Computed values

compound & symmetry & functional & result \\
\hline
WGa$_4$ & Im$\bar{3}$m & r²SCAN & mean Bader basin volume (W) 19.7 Å³; mean Bader basin volume (Ga) 20.0 Å³ \\
LaMgNiSn$_2$ & P4/nmm & r²SCAN & quadrupole coupling size (Mg) 2.91 MHz; highest NQR line (Mg) 0.872 MHz; field gradient Vzz (Ni) -1.40 ×10²¹ V/m²; field gradient's asymmetry (Ni) 0.00; quadrupole coupling size (Ni) 5.50 MHz; highest NQR line (Ni) 2.75 MHz \\
Sr$_4$PtO$_6$ & R$\bar{3}$c & r²SCAN shifted to the HSE06 gap & onset of direct absorption at 1 per μm 4.14 eV; calculated onset above band gap 0.18 eV; onset of direct absorption at 10 per μm 4.44 eV; direct absorption at 589 nm 0.00 per μm; efficiency of an ideal solar cell 0.5 μm thick by direct absorption 0.0 % \\
TiMnFeSi & F$\bar{4}$3m & r²SCAN & absorption of a small sphere in water (400 to 700 nm) 7.0 μm²/μm³; absorption of a small sphere in water (700 to 1350 nm) 1.7 μm²/μm³ \\
AgCu$_2$NiCl$_6$ & P$\bar{1}$ & r²SCAN+U & net magnetic moment 0.10 μB per atom \\
CaLa$_2$InN & P4/mmm & r²SCAN+rVV10 & mean Bader basin volume (Ca) 15.0 Å³; mean Bader basin volume (La) 24.9 Å³; mean Bader basin volume (In) 47.4 Å³; mean Bader basin volume (N) 16.8 Å³ \\
RbMg4Bi2Sb & P4/mmm & r²SCAN with spin–orbit coupling & valence spin splitting 0.00 meV; valence spin splitting coefficient α 0.00 eV Å; conduction spin splitting 0.00 meV; conduction spin splitting coefficient α 0.00 eV Å \\
Pd$_4$Pt$_4$Al & I4/mmm & r²SCAN & absorption of a small sphere in water (400 to 700 nm) 15 μm²/μm³; absorption of a small sphere in water (700 to 1350 nm) 2.6 μm²/μm³ \\